compound	symmetry	case	functional	remark	result
VCo5 intermetallic	Cmmm	-	PBEsol	doubtful	a 3.469 Å; b-axis lattice constant 10.49 Å; c-axis length 3.468 Å; crystal density 9.098 g/cm3; ⟨d_NN⟩ 2.433 Å; minimum interatomic distance 2.419 Å
zirconium niobium tungsten nitride ZrNbW2N4	P-6m2	(11-20) face, slab thickness = 7.3 Å	PBEsol	-	electron work function 4.10 eV
hafnium tantalum molybdenum carbide Hf2Ta3Mo3C8	P1	neutral antisite molybdenum on the tantalum sublattice (site 2 of 3), 32-atom cell, chemical potentials of the pure elements	HSE06	doubtful: it includes the strain energy of another functional's geometry	formation enthalpy 1.83 eV
MnP-type ZrTe	-	-	HSE06	-	formation energy per atom -1.05 eV per atom
sodium barium gallium fluoride NaBaGaF6	P312	neutral fluorine interstitial, 27-atom cell, chemical potentials of the pure elements	r2SCAN	-	formation enthalpy 0.24 eV
strontium oxide SrO3	Aea2	-	LDA	-	conduction-band effective mass 1.14 m_0
Pb6TeSe3Br4	P1	-	revTPSS	doubtful: it includes the strain energy of another functional's geometry	enthalpy of mixing ΔH_mix from the C2/m end members Pb3Te2Br2 and Pb3Se2Br2 3.802 meV atom⁻¹
VNi	P4/mmm	-	r2SCAN	-	formation energy per atom -0.19 eV per atom
Ba2La4As3N2	I4/mmm	(101) surface, 14.3 Å film	r²SCAN+SOC	-	electronic density of states near the Fermi level (within about 0.2 eV) 0.326 states/eV per atom
Ba3Sr3TiO8	C2/m	-	rigid-ion Morse (force field)	-	bulk elastic modulus 65 GPa
Cu2HgSiSe2Te2	Fmm2	neutral vacancy on the silicon sublattice, calculated in a cell of 32 atoms	HSE06	-	calculated width of the largest electronic gap close to E_F 0.409 eV; calculated energy of the lowest unoccupied state relative to the highest occupied state 0.000 eV
copper gallium bromide CuGaBr4	C2	-	PBEsol	-	average volume per atom 28.9 A^3/atom